When a (001)-oriented Ba4In2Te2S5 surface (space group No. 127) (terminated by a half layer of Te, with In beneath, from the bulk band edges) is calculated with DFT-HSE06, the electron affinity is 3.64 eV.
We ran DFT-HSE06 on a (010)-oriented Y2CuFeO6 surface (space group No. 14) (terminated by 2 O, with Y beneath, from the bulk band edges) and found that its electron affinity is 4.82 eV.
When the (110) face of novgorodovaite (Ca2(C2O4)Cl2·2H2O) (Ca-terminated, with OH beneath, from the bulk band edges) is calculated with DFT-r2SCAN, the electron affinity is 2.52 eV.
We ran DFT-r2SCAN on a (001)-oriented Pb3O(OH)2I2 surface (space group No. 12) (I-terminated, with Pb beneath, from the bulk band edges) and found that its electron affinity is 3.71 eV.
We ran DFT-HSE06 on a (0001)-oriented CoMoF6 surface (space group No. 148) (Co-terminated, with 3 F beneath, from the bulk band edges) and found that its electron affinity is 6.75 eV.
We ran DFT-HSE06 on the (021) surface of Ga7BN8 (space group Cm) (ending in Ga3BN4 over Ga4N3, from the bulk band edges) and found that its electron affinity is 3.17 eV.
We ran DFT-HSE06 on a (100)-oriented BaBi2O4 surface (space group No. 12) (Bi-terminated, with O beneath, from the bulk band edges) and found that its electron affinity is 1.55 eV.
When the (11-20) face of CsBrF6 (cesium hexafluorobromate) (space group No. 148) (F-terminated, with F and F beneath, from the bulk band edges) is calculated with DFT-HSE06, the electron affinity is 3.69 eV.
When a (010)-oriented BaCoP2O7 surface (space group No. 2) (CoO2-terminated, with O beneath, from the bulk band edges) is calculated with r2SCAN+U, the electron affinity is 2.74 eV.
When a (010)-oriented BiScO4 surface (space group No. 65) (O-terminated, with BiScO2 beneath, from the bulk band edges) is calculated with DFT-r2SCAN, the electron affinity is 7.00 eV.
When a (101)-oriented LiBiF4 surface (space group No. 88) (F-terminated, with Li beneath, from the bulk band edges) is calculated with DFT-r2SCAN, the electron affinity is 2.45 eV.
When the (10-11) surface of AgCuGa2O4 (space group P-6m2) (ending in half a plane of Ga over O, from the bulk band edges) is calculated with DFT-HSE06, the electron affinity is 3.21 eV.